Calculated properties

r²SCAN+rVV10 gives SnSb2Te4 (space group R-3m) (+2.4% biaxial strain in the (0001) plane) a strain along the (0001) plane normal of -2.765 %.

HSE06 hybrid DFT gives SrMoF$_{6}$ (space group P312) ((11$\bar{2}$0) in-plane biaxial strain of +1.6%) (remark: doubtful: the cells may differ in a second way, such as a distortion that only some of them made, so their differences needn't come from the stated change; without LO-TO splitting) a maximum zone-center phonon frequency (no LO-TO splitting) of 620 cm⁻¹.